First-principles data

Sr2Al2Si2PN5 [P1, no. 1] by r2SCAN meta-GGA -> mean distance from P to its 2 nearest neighbours 2.212 Å